orthorhombic AgAu$_2$ intermetallic (space group Immm), dilute U dopant by r²SCAN -> ΔH$_{sol}$(U on Ag site) -0.62 eV, heat of solution of uranium on the silver sublattice at the solubility limit 1.05 eV, relaxation volume of U on the Ag site 14.6 Å3, U–vacancy binding energy for U on the Ag site 0.39 eV